Simulation summary

## acid ionization [TaCl$_2$(OH)$_3$(H$_2$O)](aq) ⇌ H⁺(aq) + [TaCl$_2$(OH)$_4$]⁻(aq)
ωB97M-V/SMD//B3LYP-D4 with no outer waters and a literature proton hydration energy results
remark: this method missed its lab check; the method's mean absolute error on like measurements is 4.1 log units
pK_a at 25 °C: -1.2
standard-state reaction Gibbs free energy (25 °C): -6.9 kJ/mol

## aqueous equilibrium [LaF5]²⁻ + H2O ⇌ [LaF5(OH)]³⁻ + H⁺
ωB97M-V/C-PCM//B3LYP-D4 with no outer waters and a literature proton hydration energy results
remark: the same calculation in ωB97M-V/SMD missed its lab check
pK_a at 25 °C: 16.1